formula; symmetry; case; method; remark; result
Cs₆OTe₂; Fm3̄m; arsenic-on-tellurium substitution, x_As = 25%; PBEsol+SOC; -; "net spin moment of the cell 0.987 μB; largest orbital moment on one atom, in size 0.036 μB"
Cs8SeCl5Br2; Imma; middle pair; PBEsol; -; "net spin moment of the cell 2 μB; largest spin moment on one atom 0.836 μB; interaction energy of the pair (negative for attraction) -0.064 eV"
cesium silver hafnium selenide Cs₂Ag₂HfSe₄; C222; neutral hafnium vacancy, calculated in a cell of 36 atoms; r2SCAN; -; "net spin moment of the cell 2 μB; largest spin moment on one atom 0.261 μB"
In₃NPAs; Cm; neutral interstitial arsenic, calculated in a cell of 36 atoms; PBEsol; doubtful: the moment doesn't fit the electron count, so bands are partly filled on this k-mesh; "net spin moment of the cell 0.889 μB; largest spin moment on one atom 0.117 μB"
Hf3Pd4Bi2Sb2; Fmm2; V substituting for Hf (site 2 of 2), 1 in 9; r2SCAN+D3(BJ)-ATM; -; "net spin moment of the cell 1 μB; largest spin moment on one atom 1.995 μB"
WOI₃; P4₂/mnm; neutral copper interstitial, calculated in a cell of 40 atoms; LDA; doubtful: a missing or small moment may come from starting with too little spin, or none; "net spin moment of the cell 0.010 μB; largest spin moment on one atom 0.004 μB"
HBiSe₂O₆; Cmc2₁; magnesium-on-bismuth substitution, site fraction 1/4; LDA; -; "net spin moment of the cell 0.983 μB; largest spin moment on one atom 0.194 μB"
ZrSn4S4Se6; P3m1; Sb substituting for Se (site 4 of 6), 1 in 18; LDA; doubtful: the moment doesn't fit the electron count, so bands are partly filled on this k-mesh; "net spin moment of the cell 0.748 μB; largest spin moment on one atom 0.105 μB"
layered lithium niobite; -; manganese-on-lithium substitution, x_Mn = 5.56%; r2SCAN; -; "net spin moment of the cell 4.035 μB; largest spin moment on one atom 4.238 μB"
chalcopyrite silver aluminum sulfide; -; platinum-on-silver substitution, site fraction 1/8; r2SCAN+rVV10; -; "net spin moment of the cell 1 μB; largest spin moment on one atom 0.521 μB"
Ca2MnWO6; P21/c; neutral O interstitial, 40-atom cell; BEEF-vdW; not the ground state; "net spin moment of the cell 18 μB; largest spin moment on one atom 4.404 μB"
strontium yttrium chromium oxide SrYCr₂O₈; I4̄m2; neutral oxygen vacancy (site 1 of 2), calculated in a cell of 36 atoms; HSE12s; -; "net spin moment of the cell 5 μB; largest spin moment on one atom 1.674 μB"
ScAlO3 perovskite; Pnma; Br substituting for O (site 1 of 2), 1 in 24; r2SCAN; -; net spin moment of the cell 1 μB
Cu2HgSiS2Se2; Fmm2; Fe substituting for Si, 1 in 4; r2SCAN; -; "net spin moment of the cell 4 μB; largest spin moment on one atom 3.458 μB"
Ga2S2Te; I41md; Bi substituting for S, 1 in 16; TM; -; "net spin moment of the cell 1 μB; largest spin moment on one atom 0.164 μB"
yttrium scandium indium nitride Y₂ScInN₄; Cmmm; neutral indium vacancy, calculated in a cell of 32 atoms; PBEsol; doubtful: the moment doesn't fit the electron count, so bands are partly filled on this k-mesh; "net spin moment of the cell 1.684 μB; largest spin moment on one atom 0.193 μB"
Cs₂TeCl₄Br₂; I4/mmm; neutral cesium vacancy, calculated in a cell of 36 atoms; PBEsol+D3(BJ); doubtful; "net spin moment of the cell 0.000 μB; largest spin moment on one atom 0.000 μB"
CsRbAg2ZrTe4; P2; neutral Ag-on-Zr antisite, 36-atom cell; HLE17; -; "net spin moment of the cell 3 μB; largest spin moment on one atom 0.356 μB"
FeMn2S4; Cm; Zn substituting for Mn (6-fold site), 1 in 8; HSE12; -; "net spin moment of the cell 1.18 μB; largest spin moment on one atom 4.157 μB"
lithium lanthanum iron oxide LiLa₂FeO₆; R3̄; strontium-on-lanthanum substitution, site fraction 1/8; r2SCAN; not the ground state; "net spin moment of the cell 13 μB; largest spin moment on one atom 2.427 μB"
hexagonal gallium(III) sulfide; P6₁; manganese-on-gallium substitution (site 1 of 2), site fraction 1/12; TASK; -; "net spin moment of the cell 3.984 μB; largest spin moment on one atom 4.461 μB"
L12 CrPt₃; Pm3̄m; antimony-on-chromium substitution, site fraction 1/8; PBEsol; doubtful; net spin moment of the cell 19.56 μB
cesium mercury aluminum fluoride CsHgAlF₆; P312; neutral interstitial cesium, calculated in a cell of 27 atoms; PBEsol; -; "net spin moment of the cell 1 μB; largest spin moment on one atom 0.334 μB"
In₄As₃Sb; I4̄2m; tin-on-arsenic substitution (site 2 of 2), site fraction 1/12; HSE06; doubtful; net spin moment of the cell 1 μB
monoclinic strontium orthosilicate; -; ruthenium-on-strontium substitution (17-fold site), site fraction 1/8; r2SCAN; -; "net spin moment of the cell 4 μB; largest spin moment on one atom 2.864 μB"
CaGe2O5; P-1; B substituting for Ge (site 1 of 3), 1 in 8; r2SCAN; -; "net spin moment of the cell 1 μB; largest spin moment on one atom 0.514 μB"
lithium hexafluoroplumbate; R3; neutral interstitial lithium, calculated in a cell of 36 atoms; PBEsol; -; "net spin moment of the cell 1 μB; largest spin moment on one atom 0.199 μB"
K2MgH4Cr2O10; P-1; Br substituting for O (site 3 of 5), 1 in 20; r2SCAN; -; "net spin moment of the cell 0.999 μB; largest spin moment on one atom 0.914 μB"
BaZrAs₂O₈; P3̄; silicon-on-arsenic substitution, site fraction 1/6; PBEsol; -; "net spin moment of the cell 1 μB; largest spin moment on one atom 0.332 μB"
Ba₄N₂HI; R3̄m; selenium-on-iodine substitution, site fraction 1/4; r2SCAN; -; "net spin moment of the cell 1 μB; largest spin moment on one atom 0.209 μB"
HfPt₂S₃Se₃; P3m1; phosphorus-on-sulfur substitution (site 1 of 3), site fraction 1/12; rVV10; doubtful: the moment doesn't fit the electron count, so bands are partly filled on this k-mesh; "net spin moment of the cell 0.578 μB; largest spin moment on one atom 0.080 μB"
chalcopyrite magnesium silicon phosphide; -; rhenium-on-magnesium substitution, x_Re = 25%; LDA; doubtful; "net spin moment of the cell 0.001 μB; largest spin moment on one atom 0.000 μB"